First-principles data

compound; space group; case; theory; result
Si; Fd-3m; ordered alloy with Ge substituting for 1 of 32 Si atoms, neutral Si31Ge cell of symmetry I-43m; RPBE; mean a-axis lattice parameter in terms of the host cell 5.506 Å
GaN; P6_3mc; ordered alloy with Al substituting for 1 of 6 Ga atoms, wurtzite structure, neutral Ga5AlN6 cell of symmetry P31m; PBEsol; "mean a-axis lattice parameter in terms of the host cell 3.172 Å; average lattice parameter c referred to the host unit cell 5.161 Å"